amorphous InGaZnO4 of low density (5.53 g/cm³), O atom (bonded to 2 In and 1 Ga; 3.37 Å from the defect) at interstitial H (charge +1; as a hydroxyl; nearest metals In at 2.5 Å, Zn at 2.6 Å, In at 2.6 Å, Zn at 2.7 Å and Ga at 2.9 Å) / DFT-r2SCAN (remark: such values missed their lab check; a learned potential made the glass; includes a lasting rearrangement of the glass; the sign means little, as η is near 1) / ¹⁷O quadrupole coupling C_Q (eQV_zz/h) -4.99 MHz / quadrupole asymmetry parameter η 0.99